Calculated properties

Crystal & System & Method & Shortest nonbonded distance from adsorbate Al to surface H [Å] \\
\hline
AlEt3 adsorbed on 4H-SiC(0001), with one H on each top Si atom & coverage 1.02 per nm², intact & r2SCAN+rVV10 & 2.58 \\